First-principles data

crystal; space group; functional; result
6H-Ba3LuRu2O9; -; DFT (r2SCAN); "conduction-band density-of-states effective mass 15 m_0; effective conduction band density of states (300 K) 1.5e+21 cm⁻³; CB1–CB2 separation within the CBM spin channel 0.00 eV; hole effective mass mh* 4.9 m_0; hole density-of-states effective mass 6.2 m_0; valence band effective density of states Nv at 300 K 3.8e+20 cm⁻³"
Ba2Ga2O5; Imma; DFT (r2SCAN); "conduction-band density-of-states effective mass 0.24 m_0; effective conduction band density of states (300 K) 3e+18 cm⁻³; energy offset of the second conduction band from the first 2.60 eV; hole effective mass mh* 2.0 m_0; hole density-of-states effective mass 5.8 m_0; valence band effective density of states Nv at 300 K 3.5e+20 cm⁻³"